DFT results

Task: estimate the rev-vdW-DF2 result for a two-dimensional crystal of r-BN (number of layers: 3) (remark: doubtful).
Answer: electron affinity χ 1.85 eV
Measurements on BN (cubic, F-43m) find an electron affinity of -0.3 eV.

Task: estimate the DFT (r2SCAN) result for the (001) surface of GeO2 (I41/amd) (13.7 Å film).
Answer: electron affinity χ 6.51 eV

Q: What does MACE-MPA-0 (machine-learned potential) give for PtNiAl2 (P21) (remark: without LO-TO splitting)?
A: The highest Γ-point phonon frequency is 350 cm-1.

Task: estimate the SevenNet-l3i5+D3(BJ) (machine-learned potential) result for the (10-11) surface of hexagonal La2O2S (P-3m1) (12.4 Å film).
Answer: specific surface energy 0.81 J m⁻²

Task: estimate the DFT (LDA) result for Zr2TiN3 (Immm).
Answer: N(E) within ~0.4 eV of EF 0.396 states/eV per atom

Task: estimate the DFT-PBEsol result for a Mg3STe2(11-20) slab (P-3m1) (4.0-Å-thick slab).
Answer: mean NN distance 2.553 angstrom, film thickness measured between the outermost atomic centers 2.864 angstrom and minimum interatomic distance 2.393 angstrom

Task: estimate the DFT-PBEsol result for an In5N2P3(11-20) slab (R3m) (7.8-Å-thick slab).
Answer: ionization potential (IP) 5.25 eV

Task: estimate the hybrid DFT (HSE06) result for the (100) surface of Al3PAs2 (I-4m2) (7.9 Å film).
Answer: calculated VBM–CBM gap 1.86 eV